DFT results

compound	symmetry	method	Drude plasma energy ħΩ_p [eV]	√⟨v_F²⟩ [×10⁵ m/s]	interconnect figure of merit ρλ [×10⁻¹⁶ Ω m²]	lowest Drude plasma frequency [eV]	max. plasma freq. [eV]	resistivity × MFP along the best axis [×10⁻¹⁶ Ω m²]
intermetallic V2CrPd	#123	r²SCAN	3.86	2.93	12.1	3.03	4.22	10.9